Simulation summary

HSE06 on r2SCAN geometries predicts that an O atom (bonded to 1 In and 3 Ga at 1.86 to 2.39 Å) in indium gallium oxide (amorphous, 1 In per 2 Ga) (pristine structure from quench run 7) (remark: such values missed their lab check; a learned potential made the glass) has a NQCC C_Q for ¹⁷O of 3.80 MHz.
LAK on r2SCAN geometries gives an O atom (bonded to 1 Ga and 2 Zn; 3.56 Å from the defect) at interstitial H (charge -1; as a hydroxyl; nearest metals Ga at 2.4 Å, Zn at 2.4 Å, Zn at 2.5 Å, Zn at 2.6 Å and Zn at 2.7 Å) in gallium zinc oxide (amorphous, 1 Ga per 2 Zn) (remark: such values missed their lab check; a learned potential made the glass; metals trap two of the electrons, and in HSE06 such forms are almost never as stable as charge +1) a NQCC C_Q for ¹⁷O of 5.26 MHz.
DFT (r2SCAN) predicts that an O atom (bonded to 2 Ga and 1 Zn; 2.83 Å from the defect) at interstitial H (charge -1; as H on metal; nearest metals Ga at 1.6 Å, Zn at 2.2 Å, Zn at 2.8 Å, Ga at 2.9 Å and Ga at 3.0 Å) in gallium zinc oxide (amorphous, 5 Ga per 1 Zn) (remark: such values missed their lab check; a learned potential made the glass; usually not the lowest form at this charge) has a NQCC C_Q for ¹⁷O of 5.05 MHz and an EFG asymmetry parameter η of 0.43.
LAK on r2SCAN geometries predicts that an O atom (bonded to 1 In and 2 Ga; 2.60 Å from the defect) at interstitial H (charge +1; as a hydroxyl; nearest metals Ga at 2.4 Å, Ga at 2.6 Å, Ga at 2.9 Å, Ga at 2.9 Å and In at 3.1 Å) in indium gallium oxide (amorphous, 1 In per 5 Ga) (remark: such values missed their lab check; a learned potential made the glass; includes a lasting rearrangement of the glass; the sign means little, as η is near 1) has a NQCC C_Q for ¹⁷O of -5.18 MHz.
DFT (r2SCAN) predicts that an O atom (bonded to 2 Ga and 2 Zn; 3.12 Å from the defect) at an O vacancy holding two H (charge 0; as two H on metals; the missing O was bonded to 1 Ga and 2 Zn; nearest metals Ga at 1.8 Å, Zn at 2.0 Å, Zn at 2.1 Å, Zn at 2.8 Å and Zn at 3.7 Å) in amorphous Ga-Zn oxide (Ga:Zn = 1:1) (remark: such values missed their lab check; a learned potential made the glass) has a NQCC C_Q for ¹⁷O of -2.42 MHz and an EFG asymmetry parameter η of 0.79.
LAK on r2SCAN geometries gives an O atom (neighbours In at 2.11 Å (which has 6 O), In at 2.11 Å (6 O), In at 2.18 Å (6 O), In at 2.50 Å (5 O); 2.36 Å from the defect) at interstitial H (charge -1; as H on metal; nearest metals In at 1.8 Å, In at 2.3 Å, Ga at 2.4 Å, Ga at 2.6 Å and Ga at 2.9 Å) in indium gallium oxide (amorphous, 3 In per 1 Ga) (remark: such values missed their lab check; a learned potential made the glass; it may ionize in a larger cell; usually not the lowest form at this charge) a NQCC C_Q for ¹⁷O of 3.37 MHz and an EFG asymmetry parameter η of 0.87.
HSE06 on r2SCAN geometries predicts that an O atom (bonded to 2 In and 1 Zn; 2.94 Å from the defect) at an O vacancy (charge 0; the missing O was bonded to 2 In and 1 Ga; nearest metals In at 1.6 Å, Ga at 1.7 Å, In at 2.4 Å, Zn at 3.3 Å and In at 3.6 Å) in amorphous In-Ga-Zn-O (In:Ga:Zn = 5:1:6) (remark: such values missed their lab check; a learned potential made the glass; it may ionize in a larger cell) has a NQCC C_Q for ¹⁷O of 4.37 MHz.
DFT (r2SCAN) gives an O atom (bonded to 2 In and 1 Zn; 3.75 Å from the defect) at interstitial H (charge -1; as a hydroxyl; nearest metals Zn at 2.4 Å, Zn at 2.7 Å, Zn at 2.7 Å, In at 2.8 Å and In at 2.9 Å) in indium zinc oxide (amorphous, 2 In per 1 Zn) (remark: such values missed their lab check; a learned potential made the glass; it may ionize in a larger cell; metals trap two of the electrons, and in HSE06 such forms are almost never as stable as charge +1; includes a lasting rearrangement of the glass) a NQCC C_Q for ¹⁷O of 5.12 MHz and an EFG asymmetry parameter η of 0.58.
HSE06 on r2SCAN geometries predicts that an O atom (bonded to 2 In and 1 Ga at 1.85 to 2.12 Å) in amorphous In-Ga-Zn-O (In:Ga:Zn = 3:2:1) (pristine structure from quench run 4) (remark: such values missed their lab check; a learned potential made the glass) has a NQCC C_Q for ¹⁷O of 5.91 MHz.
DFT (r2SCAN) predicts that an O atom (bonded to 3 In; 3.73 Å from the defect) at interstitial H (charge -1; as a hydroxyl; nearest metals Zn at 2.2 Å, In at 2.3 Å, In at 2.6 Å, In at 2.8 Å and In at 3.4 Å) in indium zinc oxide (amorphous, 5 In per 1 Zn) (remark: such values missed their lab check; a learned potential made the glass; it may ionize in a larger cell; metals trap two of the electrons, and in HSE06 such forms are almost never as stable as charge +1) has a NQCC C_Q for ¹⁷O of 4.57 MHz and an EFG asymmetry parameter η of 0.66.
HSE06 on r2SCAN geometries predicts that an O atom (bonded to 1 In, 1 Ga and 1 Zn; to 1 In and 2 Zn without the defect; 3.28 Å from the defect) at an O vacancy (charge 0; the missing O was bonded to 2 In and 1 Ga; nearest metals In at 1.5 Å, In at 2.0 Å, Ga at 2.1 Å, Ga at 3.2 Å and Zn at 3.4 Å) in amorphous In-Ga-Zn-O (In:Ga:Zn = 2:1:2) (remark: such values missed their lab check; a learned potential made the glass) has a NQCC C_Q for ¹⁷O of 3.74 MHz.
DFT (r2SCAN) predicts that an O atom (bonded to 4 In at 2.16 to 2.58 Å) in amorphous In-Ga-Zn-O (In:Ga:Zn = 10:1:1) (pristine structure from quench run 6) (remark: such values missed their lab check; a learned potential made the glass) has a NQCC C_Q for ¹⁷O of 3.38 MHz and an EFG asymmetry parameter η of 0.42.
DFT (r2SCAN) gives an O atom (bonded to 1 Ga and 3 Zn at 1.90 to 2.12 Å) in gallium zinc oxide (amorphous, 1 Ga per 5 Zn) (pristine structure from quench run 5) (remark: such values missed their lab check; a learned potential made the glass) a NQCC C_Q for ¹⁷O of 3.42 MHz and an EFG asymmetry parameter η of 0.82.
HSE06 on r2SCAN geometries gives an O atom (bonded to 1 In and 2 Ga at 1.79 to 2.22 Å) in amorphous In-Ga-Zn-O (In:Ga:Zn = 1:3:2) (pristine structure from quench run 8) (remark: such values missed their lab check; a learned potential made the glass) a NQCC C_Q for ¹⁷O of 5.60 MHz.
DFT (r2SCAN) gives an O atom (bonded to 2 In and 1 Ga; to 3 In and 1 Ga without the defect; 1.74 Å from the defect) at interstitial H (charge +1; as a hydroxyl; nearest metals Ga at 2.2 Å, Ga at 2.5 Å, In at 2.7 Å, In at 2.8 Å and Ga at 2.8 Å) in indium gallium oxide (amorphous, 2 In per 1 Ga) (remark: such values missed their lab check; a learned potential made the glass) a NQCC C_Q for ¹⁷O of 4.00 MHz and an EFG asymmetry parameter η of 0.06.
LAK on r2SCAN geometries predicts that an O atom (bonded to 2 In and 2 Ga; 3.48 Å from the defect) at interstitial H (charge -1; as a hydroxyl; nearest metals Ga at 2.3 Å, Ga at 2.5 Å, Ga at 2.5 Å, Ga at 2.9 Å and In at 3.3 Å) in amorphous In-Ga-Zn-O (In:Ga:Zn = 1:4:1) (remark: such values missed their lab check; a learned potential made the glass; metals trap two of the electrons, and in HSE06 such forms are almost never as stable as charge +1; includes a lasting rearrangement of the glass) has a NQCC C_Q for ¹⁷O of 4.20 MHz.
DFT (r2SCAN) predicts that an O atom (bonded to 1 In and 2 Ga; 3.03 Å from the defect) at an O vacancy (charge +2; the missing O was bonded to 1 In and 2 Ga; nearest metals In at 2.2 Å, Ga at 2.4 Å, Ga at 2.8 Å, In at 2.9 Å and In at 3.4 Å) in amorphous In-Ga oxide (In:Ga = 1:1) (remark: such values missed their lab check; a learned potential made the glass; includes a lasting rearrangement of the glass) has a NQCC C_Q for ¹⁷O of 4.39 MHz and an EFG asymmetry parameter η of 0.39.
DFT (r2SCAN) gives an O atom (bonded to 3 Ga; 2.43 Å from the defect) at interstitial H (charge +1; as a hydroxyl; nearest metals Ga at 2.4 Å, Ga at 2.4 Å, Ga at 2.5 Å, Ga at 2.5 Å and Ga at 2.6 Å) in Ga<sub>2</sub>O<sub>3</sub> in the amorphous state (remark: such values missed their lab check; a learned potential made the glass) a NQCC C_Q for ¹⁷O of 5.92 MHz and an EFG asymmetry parameter η of 0.65.
HSE06 on r2SCAN geometries gives an O atom (bonded to 3 In and 1 Zn; 2.93 Å from the defect) at an O vacancy holding two H (charge 0; as two H on metals; the missing O was bonded to 2 In and 1 Ga; nearest metals In at 1.8 Å, Ga at 2.0 Å, In at 2.9 Å, Zn at 3.1 Å and In at 3.3 Å) in amorphous In-Ga-Zn-O (In:Ga:Zn = 3:1:1) (remark: such values missed their lab check; a learned potential made the glass; includes a lasting rearrangement of the glass) a NQCC C_Q for ¹⁷O of -3.82 MHz.
DFT (r2SCAN) gives an O atom (neighbours Zn at 1.94 Å (which has 5 O), Zn at 2.02 Å (4 O), In at 2.08 Å (5 O), Zn at 2.19 Å (4 O); 2.21 Å from the defect) at an O vacancy with one H 4.2 Å away (charge -1; as H on metal; the missing O was bonded to 1 In and 3 Zn; the metals nearest to the vacant site are Ga at 1.5 Å, In at 1.8 Å, Zn at 2.5 Å, Zn at 2.6 Å and Zn at 3.3 Å) in amorphous In-Ga-Zn-O (In:Ga:Zn = 1:1:4) (remark: such values missed their lab check; a learned potential made the glass; metals trap two of the electrons, and in HSE06 such forms are almost never as stable as charge +1) a NQCC C_Q for ¹⁷O of 3.63 MHz and an EFG asymmetry parameter η of 0.34.
HSE06 on r2SCAN geometries gives an O atom (bonded to 2 In and 2 Zn at 1.97 to 2.32 Å) in amorphous In-Zn oxide (In:Zn = 1:1) (defect-free, quenched sample 5) (remark: such values missed their lab check; a learned potential made the glass) a NQCC C_Q for ¹⁷O of 2.95 MHz.
LAK on r2SCAN geometries predicts that an O atom (bonded to 3 In; to 4 In without the defect; 3.02 Å from the defect) at an O vacancy holding one H (charge -1; as H on metal; the missing O was bonded to 3 In; nearest metals In at 2.0 Å, In at 2.1 Å, In at 2.3 Å, In at 3.1 Å and In at 3.3 Å) in amorphous In-Ga-Zn-O (In:Ga:Zn = 4:1:1) (remark: such values missed their lab check; a learned potential made the glass; metals trap two of the electrons, and in HSE06 such forms are almost never as stable as charge +1; includes a lasting rearrangement of the glass) has a NQCC C_Q for ¹⁷O of 4.38 MHz.
DFT (r2SCAN) predicts that an O atom (bonded to 1 Ga and 2 Zn; 2.67 Å from the defect) at an O vacancy holding one H (charge +1; as H on metal; the missing O was bonded to 2 In and 1 Ga; nearest metals Ga at 1.9 Å, In at 1.9 Å, In at 2.5 Å, Ga at 2.9 Å and Zn at 3.0 Å) in amorphous In-Ga-Zn-O (In:Ga:Zn = 2:3:1) (remark: such values missed their lab check; a learned potential made the glass) has a NQCC C_Q for ¹⁷O of 5.76 MHz and an EFG asymmetry parameter η of 0.64.
DFT (r2SCAN) predicts that an O atom (bonded to 2 In, 1 Ga and 1 Zn; to 1 In, 1 Ga and 1 Zn without the defect; 2.43 Å from the defect) at an O vacancy holding one H (charge -1; as H on metal; the missing O was bonded to 3 Ga; nearest metals Ga at 1.7 Å, Ga at 2.0 Å, Ga at 2.2 Å, Ga at 3.0 Å and Zn at 3.3 Å) in melt-quenched amorphous InGaZnO<sub>4</sub> (quench rate 3 K/ps) (remark: such values missed their lab check; a learned potential made the glass; metals trap two of the electrons, and in HSE06 such forms are almost never as stable as charge +1) has a NQCC C_Q for ¹⁷O of 2.65 MHz and an EFG asymmetry parameter η of 0.27.
HSE06 on r2SCAN geometries gives an O atom (bonded to 2 Ga and 2 Zn; to 1 Ga and 2 Zn without the defect; 2.75 Å from the defect) at interstitial H (charge -1; as H on metal; nearest metals Ga at 1.6 Å, Zn at 1.8 Å, Ga at 3.0 Å, Ga at 3.1 Å and Ga at 3.2 Å) in gallium zinc oxide (amorphous, 2 Ga per 1 Zn) (remark: such values missed their lab check; a learned potential made the glass; usually not the lowest form at this charge; includes a lasting rearrangement of the glass; the sign means little, as η is near 1) a NQCC C_Q for ¹⁷O of 2.37 MHz.
DFT (r2SCAN) gives an O atom (bonded to 4 In; 3.07 Å from the defect) at interstitial H (charge -1; as a hydroxyl; nearest metals In at 2.3 Å, In at 2.6 Å, In at 2.7 Å, In at 2.9 Å and In at 3.0 Å) in In<sub>2</sub>O<sub>3</sub> in the amorphous state (remark: such values missed their lab check; a learned potential made the glass; metals trap two of the electrons, and in HSE06 such forms are almost never as stable as charge +1; includes a lasting rearrangement of the glass) a NQCC C_Q for ¹⁷O of 1.54 MHz and an EFG asymmetry parameter η of 0.36.
DFT (r2SCAN) predicts that an O atom (bonded to 1 Ga and 2 Zn; 3.93 Å from the defect) at an O vacancy with one H 2.9 Å away (charge -1; as H on metal; the missing O was bonded to 1 Ga and 2 Zn; the metals nearest to the vacant site are Ga at 1.5 Å, Zn at 1.7 Å, Zn at 1.8 Å, Zn at 2.7 Å and Ga at 3.3 Å) in amorphous In-Ga-Zn-O (In:Ga:Zn = 1:3:6) (remark: such values missed their lab check; a learned potential made the glass; metals trap two of the electrons, and in HSE06 such forms are almost never as stable as charge +1) has a NQCC C_Q for ¹⁷O of 5.59 MHz and an EFG asymmetry parameter η of 0.49.
HSE06 on r2SCAN geometries predicts that an O atom (bonded to 2 In and 2 Zn; 3.70 Å from the defect) at an O vacancy (charge +2; the missing O was bonded to 4 Zn; nearest metals Zn at 1.9 Å, Zn at 1.9 Å, Zn at 2.1 Å, Zn at 2.3 Å and Zn at 3.4 Å) in amorphous In-Zn oxide (In:Zn = 1:5) (remark: such values missed their lab check; a learned potential made the glass; includes a lasting rearrangement of the glass) has a NQCC C_Q for ¹⁷O of -2.51 MHz.
HSE06 on r2SCAN geometries predicts that an O atom (bonded to 2 In, 1 Ga and 1 Zn; to 1 In, 1 Ga and 1 Zn without the defect; 3.89 Å from the defect) at interstitial H (charge -1; as H on metal; nearest metals Ga at 1.6 Å, Zn at 1.9 Å, Zn at 3.1 Å, In at 3.2 Å and In at 3.3 Å) in amorphous In-Ga-Zn-O (In:Ga:Zn = 2:1:3) (remark: such values missed their lab check; a learned potential made the glass; usually not the lowest form at this charge; includes a lasting rearrangement of the glass) has a NQCC C_Q for ¹⁷O of 3.46 MHz.